Computed values

When the reaction Ru(Cp)* + H* → Ru* + CpH* on Ru(0001) is calculated with rev-vdW-DF2 (remark: this method missed its lab check; the saddle is only one stage's, and another may be higher; DFT didn't follow the whole path), the activation barrier from reactants adsorbed at infinite separation is 1.61 eV.
We ran rev-vdW-DF2 on the surface step MoCl2* + H* → MoCl* + HCl* on the (111) face of molybdenum (remark: this method missed its lab check; only an estimate, as no saddle converged; a reactant or product has no intact minimum) and found that its activation barrier from reactants adsorbed at infinite separation is 3.14 eV.
We ran RPBE//rev-vdW-DF2 on the reaction of adsorbed Al(CH3)3Cl with adsorbed TiCl3 to give adsorbed Al(CH3)2Cl and adsorbed Ti(CH3)Cl3 on Al-terminated γ-TiAl(110) (remark: may include the slab's own magnetism; the saddle is only one stage's, and another may be higher; DFT didn't follow the whole path) and found that its activation barrier from reactants adsorbed at infinite separation is 0.31 eV.
When MeC(NMe)2* + H2O* → MeC(NMe)(NHMe)* + OH* on Rh(111) (HMe-amd: N,N'-dimethylacetamidine, Me-amd: N,N'-dimethylacetamidinate) is calculated with r²SCAN+rVV10//rev-vdW-DF2 (remark: the same calculation in rev-vdW-DF2 missed its lab check; the slab's lower magnetic state isn't used), the activation barrier from reactants adsorbed at infinite separation is 0.19 eV.
When the surface step NH2* + O* → NH* + OH* on the (211) face of iridium is calculated with RPBE//rev-vdW-DF2 (remark: the barrier may be too low, as DFT didn't follow the whole path; a much lower path may exist), the activation barrier from reactants adsorbed at infinite separation is 1.94 eV.
When the elementary step HI* + O* → OH* + I* on tetragonal WSi2(112) with Si termination is calculated with RPBE//rev-vdW-DF2 (remark: the surface itself rearranges), the activation barrier from reactants adsorbed at infinite separation is 0.10 eV.
We ran optB88-vdW//rev-vdW-DF2 on the step in which adsorbed Ti(NH)I3 and adsorbed H react to give adsorbed Ti(NH)I2 and adsorbed HI on N/Ti-terminated TiN(100) (remark: the same calculation in rev-vdW-DF2 missed its lab check; only an estimate, as no saddle converged; the top lies below the separated reactants or products) and found that its activation barrier from reactants adsorbed at infinite separation is 1.65 eV.
We ran r²SCAN+rVV10//rev-vdW-DF2 on the reaction Al(N(CH3)2)3* + Ti(N(CH3)2)2Cl2* → Al(N(CH3)2)3Cl* + Ti(N(CH3)2)2Cl* on Al-terminated Al3Ti(110) (remark: the same calculation in rev-vdW-DF2 missed its lab check; close to its periodic image, so may depend on the cell's size; a much lower path may exist) and found that its activation barrier from reactants adsorbed at infinite separation is 1.54 eV.